Calculated properties

At the DFT-PBEsol level, a substitutional copper impurity at the gold site (Cu_Au) in intermetallic Sc₃PtAu₂In₃ (space group P31m, #157) (1/6 substitution) shows a substitution energy of 1.1 eV.
According to r2SCAN+rVV10+SOC, a substitutional gallium impurity at the aluminum site (Ga_Al) in lanthanum nickel aluminum phosphide (La₂Ni₄AlP₃) (space group P-4m2, #115) (1/4 substitution) has a substitution energy of 0.0 eV.
According to r2SCAN+SOC, a substitutional tin impurity at the indium site (Sn_In) (next to 3 Cu, 3 In and 8 Ni) in intermetallic Ni₅Cu₃In₄ (space group P3m1, #156) (1/12 substitution) (remark: doubtful: it includes the strain energy of another functional's geometry) has a substitution energy of 0.0 eV.
At the DFT-HSE06 level, Zr substituting for Hf (site 2 of 2) in SrHf3As4 (space group P63/mmc) (1 in 18) (remark: doubtful: it includes the strain energy of another functional's geometry) shows a substitution energy of -0.3 eV.
At the DFT-r2SCAN level, Ga substituting for Cd in CdHg3Se4 (space group I-42m) (1 in 4) shows a substitution energy of 0.4 eV.
According to SevenNet-0 (machine-learned potential), Fe substituting for Rh in NbRhCo2 (space group P4/mmm) (1 in 8) has a substitution energy of 0.2 eV.
According to r2SCAN+D3(BJ)+SOC, Rb substituting for Ba in Ba2MgTeO6 (space group Fm-3m) (1 in 8) has a substitution energy of 5.2 eV.
According to DFT-r2SCAN, a substitutional silicon impurity at the phosphorus site (Si_P) in FePSe (space group P2₁/c, #14) (1/12 substitution) has a substitution energy of 1.0 eV.